Calculations on the 197Au Mössbauer spectrum of Zr3Rh2Au in P4/mmm, #123 with DFT (r2SCAN) yield a quadrupole splitting (Au) of -0.12 mm/s, a field gradient Vzz (Au) of -1.12 ×10²¹ V/m² and a field gradient's asymmetry (Au) of 0.00.
Calculations on the 197Au Mössbauer spectrum of AuSbTe2 in R-3m, #166 with r2SCAN+rVV10 yield a quadrupole splitting (Au) of 0.22 mm/s, a field gradient Vzz (Au) of 2.10 ×10²¹ V/m² and a field gradient's asymmetry (Au) of 0.00.
Calculations on the 197Au Mössbauer spectrum of AuPuI6 in P-1, #2 with r2SCAN+rVV10 yield a quadrupole splitting (Au) of 1.41 mm/s, a field gradient Vzz (Au) of 13.3 ×10²¹ V/m² and a field gradient's asymmetry (Au) of 0.04.
Calculations on the 197Au Mössbauer spectrum of Ca2LaAu6 in P6/mmm, #191 with DFT (r2SCAN) yield a quadrupole splitting (Au) of 3.03 mm/s, a field gradient Vzz (Au) of 28.6 ×10²¹ V/m² and a field gradient's asymmetry (Au) of 0.03.
With DFT (r2SCAN), we obtain for the 197Au Mössbauer spectrum of Pd3Au2B in Immm, #71 a quadrupole splitting (Au) of -0.16 mm/s, a field gradient Vzz (Au) of -1.51 ×10²¹ V/m² and a field gradient's asymmetry (Au) of 0.26.
With DFT (r2SCAN), we obtain for the 197Au Mössbauer spectrum of YAu4Sn in P6/mmm, #191 a quadrupole splitting (Au) of 1.90 mm/s, a field gradient Vzz (Au) of 17.9 ×10²¹ V/m² and a field gradient's asymmetry (Au) of 0.00.
Calculations on the 193Ir Mössbauer spectrum of RhIrPt2 in R3m, #160 with DFT (r2SCAN) yield a quadrupole splitting (Ir) of 0.67 mm/s, a field gradient Vzz (Ir) of 4.35 ×10²¹ V/m² and a field gradient's asymmetry (Ir) of 0.00.
Calculations on the 193Ir Mössbauer spectrum of Ca2NiIrZn in Imm2, #44 with DFT (r2SCAN) yield a quadrupole splitting (Ir) of -4.03 mm/s, a field gradient Vzz (Ir) of -24.7 ×10²¹ V/m² and a field gradient's asymmetry (Ir) of 0.60.
With DFT (r2SCAN), we obtain for the 197Au Mössbauer spectrum of YbAu2Si2 in I4/mmm a quadrupole splitting (Au) of -0.92 mm/s, a field gradient Vzz (Au) of -8.68 ×10²¹ V/m² and a field gradient's asymmetry (Au) of 0.00.
Calculations on the 197Au Mössbauer spectrum of Ba5AuBi2O in P4/mmm with r2SCAN+rVV10 yield a quadrupole splitting (Au) of 3.18 mm/s, a field gradient Vzz (Au) of 30.0 ×10²¹ V/m² and a field gradient's asymmetry (Au) of 0.00.
With DFT (r2SCAN), we obtain for the 197Au Mössbauer spectrum of FrAuTl2 in Cmcm, #63 a quadrupole splitting (Au) of 1.66 mm/s, a field gradient Vzz (Au) of 14.6 ×10²¹ V/m² and a field gradient's asymmetry (Au) of 0.68.
Calculations on the 197Au Mössbauer spectrum of SrFeAuP in P4/nmm, #129 with DFT (r2SCAN) yield a quadrupole splitting (Au) of 4.53 mm/s, a field gradient Vzz (Au) of 42.7 ×10²¹ V/m² and a field gradient's asymmetry (Au) of 0.07.
Calculations on the 197Au Mössbauer spectrum of LaAuIn4 in Cmcm, #63 with DFT (r2SCAN) yield a quadrupole splitting (Au) of 0.26 mm/s, a field gradient Vzz (Au) of 2.35 ×10²¹ V/m² and a field gradient's asymmetry (Au) of 0.43.
Calculations on the 197Au Mössbauer spectrum of Ba3Pd2Au2Ge4 in Immm, #71 with DFT (r2SCAN) yield a quadrupole splitting (Au) of 4.30 mm/s, a field gradient Vzz (Au) of 40.3 ×10²¹ V/m² and a field gradient's asymmetry (Au) of 0.19.
Calculations on the 193Ir Mössbauer spectrum of CaIrZn2 in Cmcm, #63 with DFT (r2SCAN) yield a quadrupole splitting (Ir) of 0.52 mm/s, a field gradient Vzz (Ir) of 3.07 ×10²¹ V/m² and a field gradient's asymmetry (Ir) of 0.80.
Calculations on the 197Au Mössbauer spectrum of SrAuIn3 in I4mm, #107 with DFT (r2SCAN) yield a quadrupole splitting (Au) of -0.99 mm/s, a field gradient Vzz (Au) of -9.32 ×10²¹ V/m² and a field gradient's asymmetry (Au) of 0.00.
With DFT (r2SCAN), we obtain for the 193Ir Mössbauer spectrum of Zr3Ir2Zn in Pmma, #51 a quadrupole splitting (Ir) of -3.09 mm/s, a field gradient Vzz (Ir) of -18.8 ×10²¹ V/m² and a field gradient's asymmetry (Ir) of 0.66.
With DFT (r2SCAN), we obtain for the 197Au Mössbauer spectrum of Ag3Au4Ge in I4/mmm a quadrupole splitting (Au) of -0.75 mm/s, a field gradient Vzz (Au) of -6.21 ×10²¹ V/m² and a field gradient's asymmetry (Au) of 0.96.
With DFT (r2SCAN), we obtain for the 197Au Mössbauer spectrum of ZnAuF6 in P21/c, #14 a quadrupole splitting (Au) of -2.43 mm/s and a field gradient Vzz (Au) of -22.9 ×10²¹ V/m².
Calculations on the 193Ir Mössbauer spectrum of MnFe4IrSi2 in P-4m2, #115 with DFT (r2SCAN) yield a quadrupole splitting (Ir) of -0.30 mm/s, a field gradient Vzz (Ir) of -1.92 ×10²¹ V/m² and a field gradient's asymmetry (Ir) of 0.00.
Calculations on the 193Ir Mössbauer spectrum of ScTiIrGa in P4mm, #99 with DFT (r2SCAN) yield a quadrupole splitting (Ir) of -2.45 mm/s, a field gradient Vzz (Ir) of -15.9 ×10²¹ V/m² and a field gradient's asymmetry (Ir) of 0.00.
With DFT (r2SCAN), we obtain for the 197Au Mössbauer spectrum of Zr3PdPtAuZn3 in P-6 a quadrupole splitting (Au) of 2.10 mm/s, a field gradient Vzz (Au) of 19.8 ×10²¹ V/m² and a field gradient's asymmetry (Au) of 0.00.
With DFT (r2SCAN), we obtain for the 197Au Mössbauer spectrum of Sr2CaAu in Cmcm, #63 a quadrupole splitting (Au) of 1.42 mm/s, a field gradient Vzz (Au) of 11.6 ×10²¹ V/m² and a field gradient's asymmetry (Au) of 0.99.
Calculations on the 197Au Mössbauer spectrum of La2Ir3AuAs4 in P-4m2, #115 with DFT (r2SCAN) yield a quadrupole splitting (Au) of -0.31 mm/s, a field gradient Vzz (Au) of -2.94 ×10²¹ V/m² and a field gradient's asymmetry (Au) of 0.00.
Calculations on the 193Ir Mössbauer spectrum of MgIr2Si in P4/mmm, #123 with DFT (r2SCAN) yield a quadrupole splitting (Ir) of 1.31 mm/s, a field gradient Vzz (Ir) of 8.48 ×10²¹ V/m² and a field gradient's asymmetry (Ir) of 0.00.
Calculations on the 197Au Mössbauer spectrum of Sc3Ag2Au in P4/mmm, #123 with DFT (r2SCAN) yield a quadrupole splitting (Au) of -0.68 mm/s, a field gradient Vzz (Au) of -6.38 ×10²¹ V/m² and a field gradient's asymmetry (Au) of 0.00.
With DFT (r2SCAN), we obtain for the 197Au Mössbauer spectrum of Y3Au2Zn3 in Cmcm, #63 a quadrupole splitting (Au) of 2.82 mm/s, a field gradient Vzz (Au) of 25.6 ×10²¹ V/m² and a field gradient's asymmetry (Au) of 0.49.
Calculations on the 197Au Mössbauer spectrum of Ag5AuSe4 in C2/m with DFT (r2SCAN) yield a quadrupole splitting (Au) of 1.82 mm/s, a field gradient Vzz (Au) of 16.0 ×10²¹ V/m² and a field gradient's asymmetry (Au) of 0.65.
Calculations on the 193Ir Mössbauer spectrum of BaNiIrCu in R3m, #160 with DFT (r2SCAN) yield a quadrupole splitting (Ir) of 1.37 mm/s, a field gradient Vzz (Ir) of 8.85 ×10²¹ V/m² and a field gradient's asymmetry (Ir) of 0.00.
With r2SCAN+rVV10, we obtain for the 197Au Mössbauer spectrum of RbAuHfTe3 in P21/m, #11 a quadrupole splitting (Au) of 0.45 mm/s, a field gradient Vzz (Au) of 3.87 ×10²¹ V/m² and a field gradient's asymmetry (Au) of 0.76.
Calculations on the 193Ir Mössbauer spectrum of La6Rh2IrTe3 in C2/m with r2SCAN+rVV10 yield a quadrupole splitting (Ir) of -1.76 mm/s, a field gradient Vzz (Ir) of -11.4 ×10²¹ V/m² and a field gradient's asymmetry (Ir) of 0.08.
With r2SCAN+rVV10, we obtain for the 197Au Mössbauer spectrum of Au2SnTe3 in Imm2 a quadrupole splitting (Au) of -0.79 mm/s, a field gradient Vzz (Au) of -6.70 ×10²¹ V/m² and a field gradient's asymmetry (Au) of 0.84.